Computed values

Within r²SCAN+rVV10+SOC, W substituting for B in free-standing single-layer h-BN (remark: such values missed their lab check) is found to have a transition level above valence band (+2/+1) of -1.51 eV, a transition level relative to the vacuum level (+2/+1) of -7.55 eV, a transition level above valence band (+1/0) of 0.96 eV, a transition level relative to the vacuum level (+1/0) of -5.08 eV, a transition level above valence band (0/-1) of 4.59 eV and a transition level relative to the vacuum level (0/-1) of -1.46 eV.
Within DD-RSH-CAM, the Zr<sub>Si</sub> defect in disilicon dinitride oxide [Cmc2<sub>1</sub>] (remark: less sure for a partly filled d or f shell; the host's gap may be too wide) is found to have a transition level above valence band (+1/0) of 0.93 eV and a transition level below conduction band (+1/0) of 7.17 eV.
intralayer Ti interstitial in free-standing monolayer 2H-MoS<sub>2</sub> was studied in r²SCAN+rVV10 (remark: the same atoms are lower as another defect; such values missed their lab check), where its transition level above valence band (+1/0) equals 0.34 eV, its transition level below conduction band (+1/0) equals 1.42 eV, its transition level relative to the vacuum level (+1/0) equals -5.82 eV, its transition level above valence band (0/-1) equals 1.44 eV, its transition level below conduction band (0/-1) equals 0.33 eV and its transition level relative to the vacuum level (0/-1) equals -4.72 eV.
Within r²SCAN, the F<sub>i</sub> defect in cubic calcium difluoride (global-minimum configuration found for each charge state) (remark: not checked against measurements) is found to have a transition level above valence band (0/-1) of 1.02 eV, a pressure coefficient of the transition level's height above the valence band (0/-1) of 13 meV/GPa and a pressure coefficient of the transition level's depth below the conduction band (0/-1) of 54 meV/GPa.
Within dielectric-dependent range-separated hybrid r²SCAN, Pd substituting for Se in free-standing monolayer 2H-MoSe<sub>2</sub> (remark: such values missed their lab check) is found to have a transition level above valence band (0/-1) of 2.06 eV, a transition level below conduction band (0/-1) of 0.38 eV and a transition level relative to the vacuum level (0/-1) of -3.92 eV.
an added Y atom in a-SiN:H (H content 20 at.%) (averaged over cells with only the lowest-energy site of each counted) was studied in HSE06 on r²SCAN geometries (remark: not checked against measurements; the glass is a bond-switching model), where its transition level above valence band (+3/+1) equals 1.71 eV.
Within HSE06, a vanadium dopant on a Hf site in monoclinic hafnium(IV) oxide (spin magnetic moments of 1 and 0 μB in charge states +2 and +1, respectively) (remark: the same atoms are lower as another defect; the host itself traps this carrier about as well) is found to have a transition level above valence band (+2/+1) of 0.32 eV and a transition level below conduction band (+2/+1) of 5.40 eV.
Within HSE06, the Hf<sub>B</sub> defect in Al<sub>7</sub>BN<sub>8</sub> [Cm] (atomically ordered alloy) (remark: spin-orbit coupling matters here, and is left out; less sure for a partly filled d or f shell; a lower state may be missing; the host's gap may be too narrow; this method missed its lab check) is found to have a transition level above valence band (+1/-1) of 4.52 eV and a transition level below conduction band (+1/-1) of 0.53 eV.
The Cu<sub>i</sub> defect in hexagonal germanium(IV) oxide was studied in G0W0 from r²SCAN + r²SCAN relaxation energies (remark: a lower state may be missing; less sure for a partly filled d or f shell; an unsure finite-size correction; the host's gap may be too narrow; a doubtful quasiparticle; not converged with the cell's size; not checked against measurements), where its transition level above valence band (+2/+1) equals 3.15 eV.
The Mg<sub>Zr</sub> defect in hafnium zirconate [P2<sub>1</sub>] (atomically ordered alloy) was studied in HSE06 (remark: the host's gap may be too narrow), where its transition level above valence band (0/-2) equals 1.39 eV and its transition level below conduction band (0/-2) equals 4.35 eV.
The N<sub>O</sub>–v<sub>O</sub> pair in zinc monoxide (global-minimum configuration found for each charge state) was studied in DD-r²SCAN (remark: not checked against measurements), where its transition level above valence band (+2/+1) equals 1.06 eV, its pressure coefficient of the transition level's height above the valence band (+2/+1) equals -17 meV/GPa and its pressure coefficient of the transition level's depth below the conduction band (+2/+1) equals 33 meV/GPa.
Within HSE06, the As<sub>O</sub> defect in bixbyite diindium trioxide (remark: an unsure finite-size correction; the host's gap may be too narrow; not checked against measurements) is found to have a transition level above valence band (+5/+3) of 1.59 eV and a transition level below conduction band (+5/+3) of 1.02 eV.